First-principles data

According to PBE0-D3(BJ)//ωB97X-D3(BJ), gaseous Fe(chd)(CO)2 (name: dicarbonyl(1,3-cyclohexadiene)iron) (remark: not checked against measurements) has a vertical detachment energy of the anion of 1.99 eV.

At the r²SCAN-D4//ωB97X-D3(BJ) level, gaseous CoMe(CO)3 (name: tricarbonyl(methyl)cobalt) (remark: not checked against measurements) shows a vertical detachment energy of the anion of 2.55 eV.

At the r²SCAN-D4//ωB97X-D3(BJ) level, gaseous TaMe4 (name: tetramethyltantalum) (remark: not checked against measurements) shows a vertical detachment energy of the anion of 0.46 eV.

According to CCSD(T)//ωB97X-D3(BJ), gaseous CFCl2Br (name: bromodichlorofluoromethane) (remark: not checked against measurements; spin-contaminated) has a vertical detachment energy of the anion of 2.80 eV.

According to PBE0-D3(BJ)//ωB97X-D3(BJ), gaseous OsF (name: osmium monofluoride) (remark: not checked against measurements) has a vertical detachment energy of the anion of 2.03 eV.

At the CCSD(T)//ωB97X-D3(BJ) level, gaseous GeMe3Cl (name: chlorotrimethylgermane) (remark: not checked against measurements; the ion is at best metastable) shows a vertical detachment energy (VDE) of the anion as a loosely bound fragment complex of 3.40 eV.

At the ωB97M-V//ωB97X-D3(BJ) level, gaseous RuF3Cl (name: chlorotrifluororuthenium) (remark: not checked against measurements) shows a vertical detachment energy of the anion of 4.85 eV.

According to B2GP-PLYP-D3(BJ)//ωB97X-D3(BJ), gaseous Al(OH2) (name: aquaaluminium) (remark: not checked against measurements) has a vertical detachment energy of the rearranged negative ion of 1.22 eV.

According to B2GP-PLYP-D3(BJ)//ωB97X-D3(BJ), gaseous Ti(OH) (name: hydroxotitanium) (remark: not checked against measurements) has a vertical detachment energy of the anion of 0.78 eV.

According to ωB97M-V//ωB97X-D3(BJ), gaseous WCpH2 (name: (cyclopentadienyl)dihydridotungsten) (remark: not checked against measurements) has a vertical detachment energy of the anion of 1.06 eV.

According to ωB97M-V//ωB97X-D3(BJ), gaseous SeH(NCO) (name: hydrido(isocyanato)selenium) (remark: not checked against measurements; spin-contaminated) has a vertical detachment energy of the anion of 3.38 eV.

At the CCSD(T)//ωB97X-D3(BJ) level, gaseous HfCpCl (name: chloro(cyclopentadienyl)hafnium) (remark: not checked against measurements) shows a vertical detachment energy of the anion of 0.82 eV.